According to r²SCAN, rhombohedral Cu4BiP10 (R3m) has an unscreened free-electron (Drude) plasma energy of 2.51 eV, a minimum unscreened plasma energy over polarizations of 1.98 eV, a first (lowest) plasmon energy of 18.38 eV, a solar absorptivity of the opaque material of 60 %, a visible light transmittance of a 10 nm film of 36 % and a hyperbolic window width of 0.00 eV. According to r²SCAN, Ba2In2Sn5 (P4/mmm) has an unscreened free-electron (Drude) plasma energy of 5.21 eV, a minimum unscreened plasma energy over polarizations of 4.04 eV, a first (lowest) plasmon energy of 11.33 eV, a LSPR quality factor −ε′/ε″ (λ = 633 nm) of 0.82, a solar absorptivity of the opaque material of 29 % and a visible light transmittance of a 10 nm film of 24 %. According to r2SCAN+rVV10, trigonal SnSb11 (P3m1) has an unscreened free-electron (Drude) plasma energy of 3.06 eV, a minimum unscreened plasma energy over polarizations of 2.69 eV, a first (lowest) plasmon energy of 15.34 eV, a LSPR quality factor −ε′/ε″ (λ = 633 nm) of 0.26, a solar absorptivity of the opaque material of 29 % and a visible light transmittance of a 10 nm film of 8 %. At the r²SCAN level, C15 CuBe2 shows an unscreened free-electron (Drude) plasma energy of 5.89 eV, a LSPR quality factor −ε′/ε″ (λ = 633 nm) of 0.20, a solar absorptivity of the opaque material of 41 %, a visible light transmittance of a 10 nm film of 36 % and an average imaginary part of the interband relative permittivity (800–2500 nm) of 25. According to r²SCAN, monoclinic TiPd8In2 (C2/m) has an unscreened free-electron (Drude) plasma energy of 3.35 eV, a minimum unscreened plasma energy over polarizations of 3.11 eV, a LSPR quality factor −ε′/ε″ (λ = 633 nm) of 0.37, a solar absorptivity of the opaque material of 35 %, a visible light transmittance of a 10 nm film of 16 % and a hyperbolic window width of 0.00 eV. According to r²SCAN, tetragonal ordered Hf0.5Zr1.5Pt (P4mm) has an unscreened free-electron (Drude) plasma energy of 4.95 eV, a minimum unscreened plasma energy over polarizations of 4.48 eV, a first (lowest) plasmon energy of 12.77 eV, a LSPR quality factor −ε′/ε″ (λ = 633 nm) of 0.14, a solar absorptivity of the opaque material of 38 % and a visible light transmittance of a 10 nm film of 19 %. At the r²SCAN level, rhombohedral Hf5Al2C3 (R-3m) shows an unscreened free-electron (Drude) plasma energy of 3.86 eV, a minimum unscreened plasma energy over polarizations of 1.81 eV, a first (lowest) plasmon energy of 17.88 eV, a solar absorptivity of the opaque material of 49 %, a visible light transmittance of a 10 nm film of 32 % and a hyperbolic window width of 0.00 eV. According to r²SCAN, Y3Cu2Al4 (C2/m) has an unscreened free-electron (Drude) plasma energy of 3.29 eV, a minimum unscreened plasma energy over polarizations of 2.91 eV, a first (lowest) plasmon energy of 13.66 eV, a LSPR quality factor −ε′/ε″ (λ = 633 nm) of 0.35, a solar absorptivity of the opaque material of 43 % and a visible light transmittance of a 10 nm film of 39 %. According to r²SCAN, rhombohedral Ba2Mg6AgGa (R-3m) has an unscreened free-electron (Drude) plasma energy of 2.73 eV, a minimum unscreened plasma energy over polarizations of 2.16 eV, a first (lowest) plasmon energy of 9.26 eV, a LSPR quality factor −ε′/ε″ (λ = 633 nm) of 0.36, a solar absorptivity of the opaque material of 37 % and a visible light transmittance of a 10 nm film of 23 %. According to r²SCAN, tetragonal Sr2Cu3GaGe4 (P-4m2) has an unscreened free-electron (Drude) plasma energy of 4.63 eV, a minimum unscreened plasma energy over polarizations of 2.72 eV, a first (lowest) plasmon energy of 13.89 eV, a solar absorptivity of the opaque material of 43 %, a visible light transmittance of a 10 nm film of 30 % and a hyperbolic window width of 0.00 eV. According to r²SCAN, orthorhombic Dy3Cu4Ge4 (Immm) has an unscreened free-electron (Drude) plasma energy of 3.22 eV, a minimum unscreened plasma energy over polarizations of 2.55 eV, a first (lowest) plasmon energy of 15.89 eV, a solar absorptivity of the opaque material of 51 %, a visible light transmittance of a 10 nm film of 28 % and a hyperbolic window width of 0.00 eV. At the r²SCAN level, tetragonal La2Ag5Al3 (P-4m2) shows an unscreened free-electron (Drude) plasma energy of 3.65 eV, a minimum unscreened plasma energy over polarizations of 2.92 eV, a first (lowest) plasmon energy of 10.69 eV, a LSPR quality factor −ε′/ε″ (λ = 633 nm) of 0.69, a solar absorptivity of the opaque material of 37 % and a visible light transmittance of a 10 nm film of 33 %. According to r2SCAN+rVV10, monoclinic AgIn3Bi (P21/m) has an unscreened free-electron (Drude) plasma energy of 5.85 eV, a minimum unscreened plasma energy over polarizations of 4.69 eV, a first (lowest) plasmon energy of 10.98 eV, a LSPR quality factor −ε′/ε″ (λ = 633 nm) of 0.96, a solar absorptivity of the opaque material of 20 % and a visible light transmittance of a 10 nm film of 13 %. According to r²SCAN, hexagonal Ti2Fe3Zn (P63/mmc) has an unscreened free-electron (Drude) plasma energy of 3.55 eV, a minimum unscreened plasma energy over polarizations of 3.16 eV, a first (lowest) plasmon energy of 15.03 eV, a LSPR quality factor −ε′/ε″ (λ = 633 nm) of 0.04, a solar absorptivity of the opaque material of 39 % and a visible light transmittance of a 10 nm film of 18 %. According to r²SCAN, cubic Sr2YPtO6 (Fm-3m) has an unscreened free-electron (Drude) plasma energy of 1.94 eV, a first (lowest) plasmon energy of 0.98 eV, a width of the transparency window above the plasmon of 0.84 eV, a solar absorptivity of the opaque material of 83 %, a visible light transmittance of a 10 nm film of 90 % and an average imaginary part of the interband relative permittivity (800–2500 nm) of 0.30. At the r²SCAN level, monoclinic Ca8Au2In (C2/m) shows an unscreened free-electron (Drude) plasma energy of 2.29 eV, a minimum unscreened plasma energy over polarizations of 2.15 eV, a first (lowest) plasmon energy of 10.24 eV, a LSPR quality factor −ε′/ε″ (λ = 633 nm) of 0.81, a solar absorptivity of the opaque material of 35 % and a visible light transmittance of a 10 nm film of 43 %.